Calculated properties

Within r2SCAN+D4, a (001)-oriented surface of Pt₃Te (space group I4/mmm, #139) is found to have a WF of 3.86 eV.

Within r2SCAN+rVV10, Cs₂Ag₃Cu₃Ge₈Si₆S₂₄ (space group R3, #146) is found to have a shear modulus G of 21 GPa and a modulus of elasticity of 55 GPa.

Within r2SCAN+rVV10, Sr3MgCdAs2Se2 (space group P2/m) is found to have a D_calc of 4.76 g/cm3, a formation energy ΔEcp relative to the most competing phases of -2 meV/atom and an E_coh of 3.88 eV/atom.

Sc₂ZrTi₂C₄ (space group C2/m, #12) was studied in DFT (r2SCAN), where its D_calc equals 4.54 g/cm3, its E_coh equals 6.76 eV/atom and its electronic DOS g(EF) equals 0.326 per eV per atom.

Within DFT (r2SCAN), Tc₂AlGe₃ (space group Amm2, #38) is found to have a D_calc of 8.47 g/cm3, a formation energy ΔEcp relative to the most competing phases of 110 meV/atom, an E_coh of 4.84 eV/atom and an electronic DOS g(EF) of 0.36 per eV per atom.

Within DFT (r2SCAN), Sc₂S₃ (space group R-3c, #167) is found to have an atomic volume of 21.2 A^3/atom.

LiTi₂Ta₆Nb₁₀C₁₅S₆ (space group P-31m, #162) was studied in DFT (r2SCAN), where its heat of formation equals -0.88 eV/atom.

A (0001)-oriented surface of Ti₃Au₂C₂ (space group R-3m, #166) (sites: 1) was studied in RPA, on RPBE's structures, where its fluorine adsorption energy in the random phase approximation equals 0.35 eV.

Y₄O₃(O₂)₃ (space group C2/m, #12) was studied in r2SCAN+rVV10, where its D_calc equals 4.87 g/cm3 and its E_coh equals 6.24 eV/atom.

Within DFT (r2SCAN), TaCN₃ (space group R-3c, #167) is found to have a heat of formation of -0.43 eV/atom.

tetragonal Mg₂TiO₄ was studied in DFT (r2SCAN), where its atomic volume equals 10.7 A^3/atom.

Within r2SCAN+rVV10, KCa₄Hg₂GaC₁₆ (space group P-3m1, #164) is found to have a shear modulus G of 59 GPa and a modulus of elasticity of 144 GPa.

The (103) surface of Ni6RuZn (space group I41/amd) was studied in DFT (r2SCAN), where its surface energy equals 2.16 J/m2.

Within DFT (r2SCAN), a (113)-oriented surface of Pt₃AuSi (space group P4/nmm, #129) is found to have a WF of 5.37 eV.

Within DFT (r2SCAN), a (001)-oriented surface of Pb₂ZnSi₂O₇ (space group P4₂/mnm, #136) is found to have an energy of adsorption of H₂O of -0.89 eV.

Within RPBE, the (110) surface of Hf2Rh2In (space group P4/mbm) is found to have an E_ads(C) from RPBE of 2.00 eV.

Li2ZnNi3O8 (space group P213) was studied in DFT (r2SCAN), where its magnetization M equals 0.00 μB per atom.

Gd8Y4Al17Si3O45N3 (space group P1) was studied in DFT (r2SCAN), where its D_calc equals 5.52 g/cm3, its formation energy ΔEcp relative to the most competing phases equals 26 meV/atom and its E_coh equals 6.70 eV/atom.

Ge on As's site in Al3AsS3 (space group C2221) was studied in the study of a defect (r2SCAN+rVV10, along one configuration coordinate), where its room-temperature spectral width of the acceptor emission equals 0.41 eV and its Huang–Rhys parameter S of the defect center equals 13.3.

Within r2SCAN+rVV10, Nd₅Zn₄I (space group P4/mmm, #123) is found to have a bulk elastic modulus of 51 GPa.

Within DFT (r2SCAN), FeCo2Si3 (space group Pnma) is found to have a magnetization M of 0.00 μB per atom.

Within DFT (r2SCAN), Rb3La2V3O12 (space group C2/c) is found to have a bulk elastic modulus of 44 GPa.

CsRb₃Y₄Ti₆O₂₀ (space group P1, #1) was studied in DFT (r2SCAN), where its D_calc equals 4.89 g/cm3, its formation energy ΔEcp relative to the most competing phases equals 17 meV/atom and its E_coh equals 6.35 eV/atom.

Sc4SbO4(AsO4)3 (space group P-4m2) was studied in DFT (r2SCAN), where its heat of formation equals -2.42 eV/atom.

Pb8Cr7OsO32 (space group P1) was studied in evGW0, where its computed E_gap equals 1.74 eV.

Within r2SCAN+rVV10, LaBi₆SbS₁₂ (space group P2₁/m, #11) is found to have a D_calc of 6.33 g/cm3 and an E_coh of 3.65 eV/atom.

Interstitial O in Nb3As (space group Pm-3n) was studied in DFT (r2SCAN) (remark: in a cell of 16 atoms), where its binding energy of a single interstitial O atom equals 2.28 eV and its volume change on inserting one O atom equals 12.7 Å3.

Within RPBE, Sr₅PtBi₃ (space group P6₃/mcm, #193) (compare: mixture) is found to have a volume V from the Hammer–Hansen–Nørskov functional (RPBE) of 37.30 A^3/atom, a formation energy computed using the RPBE functional of -0.852 eV/atom and a maximum local magnetic moment (RPBE) of 0.00 Bohr magnetons.

TlAc₃O₆ (space group R-3, #148) was studied in DFT (r2SCAN), where its electron self-trapping energy equals 0.71 eV, its separation between the self-trapped electron level and the bottom of the conduction band equals 1.89 eV and its self-trapping energy of a metal- or metalloid-centered electron polaron equals 0.71 eV.

Within the study of doping limits (r2SCAN, against HSE06's band edges), Si2BP (space group I-42d) is found to have a depth of the n-type pinning level below the bottom of the conduction band of -0.87 eV and an EF − EV at the p-type doping limit of 0.12 eV.

Within DFT (r2SCAN), GaF (space group Fm-3m, #225) is found to have a magnetization M of 0.00 μB per atom.

Within DFT (r2SCAN), Ag₉Au₁₇Te (space group Imm2, #44) is found to have a magnetization M of 0.00 μB per atom.